Simulation summary

Task: estimate the DFT (r2SCAN) result for TaFeB (P-62m).
Answer: mean atomic volume 11.0 Å³/atom

Task: estimate the the study of a defect (r2SCAN, against HSE06's band edges) result for interstitial H in MgBe2Zn2Po5 (C2).
Answer: defect formation energy E_f (EF at midgap, most favorable chemical potentials) 1.63 eV

Task: estimate the DFT (r2SCAN) result for NaLi11Cu5AgSn6 (P3m1).
Answer: modulus of elasticity in shear 31 GPa and elastic modulus 79 GPa

Task: estimate the DFT (r2SCAN) result for Ti2TaCN2 (Pmmn).
Answer: calculated density 8.69 g/cm3, energy above the convex hull of competing phases 46 meV per atom, atomisation energy per atom 7.23 eV atom⁻¹ and DOS at EF 0.35 per eV per atom

In experiments on FeSi (P213), the density is 6.1 g/cm³.
Q: What does DFT (r2SCAN) give for epsilon-FeSi (P213)?
A: The calculated density is 6.36 g/cm3, the energy above the convex hull of competing phases is -18 meV per atom, the atomisation energy per atom is 4.94 eV atom⁻¹ and the DOS at EF is 0.33 per eV per atom.

Q: What does DFT (r2SCAN) give for a (110) slab of Mg13Cd4Al12 (I-43m)?
A: The work function is 3.84 eV.

Q: What does DFT (r2SCAN) give for ScTa2O6 (P321)?
A: The total magnetic moment per atom is 0.11 μ_B/atom.

Q: What does DFT (PBEsol) give for PtSiS (Pca21)?
A: The mean atomic volume is 16.0 Å³/atom.

Task: estimate the the study of adsorption in BEEF-vdW (on RPBE's structures) result for a (001) slab of MnTiN2 (P4/nmm) (slab: large).
Answer: σ_BEEF-vdW(ΔE_ads(H)) 0.17 eV, BEEF-vdW ensemble standard deviation of the OH adsorption energy 0.24 eV and BEEF-vdW ensemble spread of the difference between the H* and OH* binding energies 0.32 eV

Task: estimate the DFT (PBEsol) result for RbTaO3 (Pm-3m).
Answer: calculated density 8.02 g/cm3 and energy above the convex hull of competing phases 12 meV per atom

Task: estimate the r2SCAN+rVV10 result for HfCoP (Pnma).
Answer: total magnetic moment per atom 0.00 μ_B/atom

Q: What does DFT (r2SCAN) give for a neutral missing N atom (v(N)) in Hf2NbN3 (Cmcm) (N-rich)?
A: The formation enthalpy is 2.07 eV.

Q: What does DFT (r2SCAN) give for Sr2CeRuO6 (P21/c)?
A: The calculated density is 6.05 g/cm3, the energy above the convex hull of competing phases is 33 meV per atom and the atomisation energy per atom is 5.82 eV atom⁻¹.

Q: What does r2SCAN+rVV10 give for Be3CdPo4 (I-42m)?
A: The mean atomic volume is 27.8 Å³/atom.

Q: What does the study of a defect (r2SCAN, against HSE06's band edges, with one trapped carrier's self-interaction removed) give for C on N's site in Zn3Ga4Al3Ge3N13 (P63)?
A: The defect formation energy E_f (EF at midgap, most favorable chemical potentials) is 1.08 eV.

Q: What does r2SCAN+rVV10 give for the (010) surface of Na2ZnSe2 (Ibam)?
A: The surface energy σ is 0.35 J m-2.

Task: estimate the DFT (r2SCAN) result for Zr2Tc2C3 (C2/m).
Answer: mean atomic volume 12.8 Å³/atom

Task: estimate the DFT (r2SCAN) result for Sc3TiAs4 (P63/mmc).
Answer: total magnetic moment per atom 0.00 μ_B/atom

Q: What does DFT (r2SCAN) give for HfO2 (hafnium(IV) oxide) (C2/m)?
A: The area-averaged γ of the equilibrium crystal shape (ECS) is 1.00 J m-2, the percentage area of the main crystallographic form in the equilibrium habit is 35 %, the particle flatness (Wulff model) is 1.16, the elongation of the Wulff shape is 1.24, the sphericity of the Wulff shape is 0.86 and the energy of formation for a particle 5 nanometres in size is -3.593 eV atom⁻¹.

Task: estimate the DFT (r2SCAN) result for Sr3Ce4O9 (C2/m) (remark: the magnetic order is undecided).
Answer: maximum on-site magnetic moment 0.92 μB and magnetisation μ0M 0.09 T

Q: What does DFT (r2SCAN) give for MgHf4Nb6Sn4C8 (P2/m)?
A: The calculated density is 8.70 g/cm3, the energy above the convex hull of competing phases is 14 meV per atom and the atomisation energy per atom is 6.75 eV atom⁻¹.

Q: What does DFT (r2SCAN) give for the O interstitial (O(i)) in Zr4GaSb (P-6m2)?
A: The E_bind (single O interstitial) is 3.61 eV, the change in cell volume induced by one extra oxygen atom is 8.9 Å^3 and the net cell magnetic moment change ΔM for one added O atom is 0.00 μB.

Q: What does r2SCAN+rVV10 give for Ni7RhCu7Zn13Ge4 (P4mm)?
A: The mean atomic volume is 12.2 Å³/atom.

Task: estimate the DFT (r2SCAN) result for KHf8C2N8 (P2/m) (no spin).
Answer: calculated energy band gap 0.00 eV

Q: What does DFT (r2SCAN) give for SmRu2Ge2 (I4/mmm)?
A: The modulus of elasticity in shear is 69 GPa and the elastic modulus is 178 GPa.

Q: What does r2SCAN+U give for Er8WMo7O24 (P21/c)?
A: The mean atomic volume is 12.2 Å³/atom.

Q: What does DFT (r2SCAN) give for a (001) slab of Ra2Hf6N9 (P21/c)?
A: The work function is 2.66 eV.

Q: What does hybrid DFT (HSE06) give for Y2GeO5 (yttrium oxyorthogermanate) (C2/c)?
A: The calculated energy band gap is 5.80 eV.

Task: estimate the the study of adsorption in HSE06+D4 (starting from r2SCAN's structures) result for the (001) surface of WGeSi (I4mm).
Answer: ΔE_H* (HSE06+D4) -0.79 eV, ΔE_Cl* (HSE06+D4) -1.64 eV and ΔE_H* − ΔE_Cl* at the HSE06-D4 level 0.85 eV

Q: What does DFT (r2SCAN) give for Zr5Al6C9 (R-3m)?
A: The formation enthalpy is -0.65 eV atom⁻¹.

Task: estimate the DFT (r2SCAN) result for a (100) slab of La5Th3Ge6 (P1).
Answer: surface energy σ 1.10 J m-2

Task: estimate the DFT (r2SCAN) result for Pd2AgAs6 (Pca21).
Answer: total magnetic moment per atom 0.00 μ_B/atom